Formula  Symmetry  Functional  Lowest zone-center optical phonon frequency (negative if imaginary) [1/cm]
Pd6Si  P4/mmm  PET-OMat-S (machine-learned potential)  76.68
TaZrSe2  P6_3/mmc  PBEsol  11.15